DFT results

- Cs2Na3(CN2)2(N3) (space group Cm): r²SCAN E_form -0.42 eV/atom
- CaBiS2I (space group C2/m): r2SCAN, averaged at 300 K average hole effective mass 1.36 m₀
- anti-Ruddlesden–Popper Ba4As2O (space group I4/mmm): r²SCAN volume per atom 33.0 A^3/atom
- wolframite-type GaTaO4 (space group P2/c), temperature: 300: Boltzmann equation in PET-MAD, on a structure that the potential relaxed and DFT didn't directionally averaged lattice contribution to the thermal conductivity at 300 K (MLFF + BTE) 9.88 W/(m·K), κ_ph at 300 K along the most thermally conductive direction, from the BTE using a machine learning potential (MLP) 12.48 W/(m·K), lattice thermal conductivity along the least conductive direction at 300 K (BTE, machine-learned potential) 7.15 W/(m·K), ratio of maximum to minimum directional lattice thermal conductivity at 300 K from the Boltzmann transport equation with a machine learning interatomic potential 1.75, mean lattice contribution to the thermal conductivity at 300 K with all elements monoisotopic (Boltzmann equation, machine-learnt potential) 9.91 W/(m·K), avg. phonon linewidth/frequency (300 K, BTE, ML potential) 1.8 %